Be2Li2CTe (P4mm, #99) | PET-OMat-S (machine-learned potential) (remark: doubtful: it relaxed to a cell whose proportions differ from the given one's by over 8%) | bulk modulus: 72 GPa